Formula  Method  Remark  Metal gate effective work function [eV]
HfO2 with a crystalline CdRh overlayer  DFT-r2SCAN  a learned potential made the glass; this method failed its lab check  4.640
ZrO2 with a Mo3Si overlayer  DFT-r2SCAN  a learned potential made the glass; this method failed a lab check: effective work function on HfO₂  4.167
largely disordered BaNi on amorphous HfO2 with 7 O/nm² between them  DFT-r2SCAN  a learned potential made the glass; this method failed its lab check  3.372
Al2O3 with a crystalline TaN overlayer, with 7 interfacial O atoms per nm²  DFT-r2SCAN  a learned potential made the glass; this method failed its lab check  5.960
ZrO2 with a crystalline Ni3Ta overlayer  DFT-r2SCAN  a learned potential made the glass; this method failed its lab check  3.997
Al2O3 with a NiRu overlayer  DFT-r2SCAN  a learned potential made the glass; this method failed a lab check: effective work function on HfO₂  4.464
Al2O3 with a Ni3Mg overlayer  DFT-r2SCAN  a learned potential made the glass; this method failed a lab check: effective work function on HfO₂  3.638
ZrO2 with a crystalline Ta3VN4 overlayer, with 4.5 interfacial O atoms per nm²  DFT-r2SCAN  a learned potential made the glass; this method failed its lab check  4.516
Ru3Co on amorphous HfO2  DFT-r2SCAN  a learned potential made the glass; this method failed a lab check: effective work function on HfO₂  4.455
Al2O3 with a largely disordered IrTi overlayer, with 4.5 interfacial O atoms per nm²  DFT-r2SCAN  a learned potential made the glass; this method failed its lab check  4.645
Al2O3 with an AgPt overlayer  DFT-r2SCAN  a learned potential made the glass; this method failed a lab check: effective work function on HfO₂  4.359
HfO2 with a Mn3Ir overlayer  DFT-r2SCAN  a learned potential made the glass; this method failed a lab check: effective work function on HfO₂  4.225
ZrO2 with a BiNi overlayer  DFT-r2SCAN  a learned potential made the glass; this method failed a lab check: effective work function on HfO₂  4.231
HfO2 with a crystalline Sc overlayer  DFT-r2SCAN  a learned potential made the glass; this method failed its lab check  3.437
HfO2 with a crystalline Nb overlayer, with 2 interfacial O atoms per nm²  DFT-r2SCAN  a learned potential made the glass; this method failed its lab check  3.760
Al2O3 with a largely disordered AlSr overlayer, with 7 interfacial O atoms per nm²  DFT-r2SCAN  a learned potential made the glass; this method failed its lab check  3.171
Al2O3 with a largely disordered Zn3Au overlayer, with 4.5 interfacial O atoms per nm²  DFT-r2SCAN  a learned potential made the glass; this method failed its lab check  4.719
HfO2 with a crystalline RuZn overlayer  DFT-r2SCAN  a learned potential made the glass; this method failed its lab check  4.411
crystalline HfTi on amorphous ZrO2  DFT-r2SCAN  a learned potential made the glass; this method failed its lab check  3.793
HfO2 with a Tc3Ru overlayer  DFT-r2SCAN  a learned potential made the glass; this method failed a lab check: effective work function on HfO₂  4.168
HfSiO4 with a crystalline MoNbN2 overlayer  DFT-r2SCAN  a learned potential made the glass; this method failed its lab check  3.917
Al2O3 with a crystalline Mo3TaC4 overlayer, with 7 interfacial O atoms per nm²  DFT-r2SCAN  a learned potential made the glass; this method failed its lab check  4.982
ZrO2 with a Zr3Hf overlayer  DFT-r2SCAN  a learned potential made the glass; this method failed a lab check: effective work function on HfO₂  3.710
HfO2 with a crystalline TaAlC2 overlayer, with 7 interfacial O atoms per nm²  DFT-r2SCAN  a learned potential made the glass; this method failed its lab check  3.681